compound & symmetry & case & method & B0 [GPa] \\
\hline
Cs2CaZn2S4 & No. 12 & lattice parameters set to Cs2CaCd2S4 values & PET-OMAD-S (machine-learned potential) & 20 \\